Simulation summary

## antipolar o-phase of HfO$_{2}$ with space group P 2_1/b 2_1/c 2_1/a (Pbca), -2% biaxial strain relative to the polar phase's (111) plane, lowest-energy orientation for this phase
DFT-r2SCAN results
remark: not checked against measurements
energy relative to the polar orthorhombic Pca2_1 film: -23.0 meV per formula unit